First-principles data

Formula, Symmetry, Method, Result
orthorhombic ordered Hf0.75Ti0.25Bi, Pmmn, r2SCAN+rVV10, Hf 5d orbital occupancy per atom 3.1; centre of gravity of the occupied Hf 5d states with respect to the Fermi energy -1.57 eV; Ti 3d orbital occupancy per atom 2.9; centre of gravity of the occupied Ti 3d states with respect to the Fermi energy -0.96 eV; Bi 6s orbital occupancy per atom 1.7; centre of gravity of the occupied Bi 6s states with respect to the Fermi energy -10.68 eV
monoclinic BiFeO4Sr, P2_1/m, r2SCAN+U, energy above hull (E_hull) 107 meV atom⁻¹; density ρ 5.84 g/cm3; SOC-corrected formation energy -1.887 eV per atom
Ba2Sr2Bi2Se, I4/mmm, r2SCAN + spin-orbit coupling, spin splitting of the valence band 0.00 meV; VB spin-splitting coefficient α 0.00 eV Å; spin splitting of the conduction band 0.00 meV; spin-splitting coefficient α for conduction electrons 0.00 eV Å
orthorhombic CoMo2Rh, Pmmm, DFT-r2SCAN, calculated band-gap energy 0.00 eV
hexagonal AlMgSc, P6_3/mmc, DFT-r2SCAN, Sc 3d contribution to N(EF) in states per eV per Sc atom 0.52; Al 3p contribution to N(EF) in states per eV per Al atom 0.22
CsZn4As3, P4/mmm, DFT-r2SCAN, linear pressure coefficient of Eg 22.4 meV/GPa; calculated volume deformation potential of the band gap aV -0.83 eV; calculated volume deformation potential of the minimum direct band gap -0.83 eV; incompressibility K 37.1 GPa
monoclinic ordered TeBr0.5Cl0.5, C2/m, r2SCAN+rVV10 shifted to the HSE06 gap, calculated offset of the absorption onset above the band gap 0.50 eV; photon energy at which the direct absorption coefficient reaches 10 μm⁻¹ 2.30 eV; coefficient of direct absorption for 589 nm light 6.2 per μm; ideal PCE at 0.5 μm absorber thickness (direct transitions only) 20.0 %
orthorhombic Ir2Si2Sm3, Cmcm, DFT-r2SCAN, 11 component of the elastic stiffness tensor in Voigt notation 226 GPa; 12 component of the elastic stiffness tensor in Voigt notation 79.0 GPa; 13 component of the elastic stiffness tensor in Voigt notation 97.2 GPa; 22 component of the elastic stiffness tensor in Voigt notation 179 GPa; 23 component of the elastic stiffness tensor in Voigt notation 76.1 GPa; 33 component of the elastic stiffness tensor in Voigt notation 171 GPa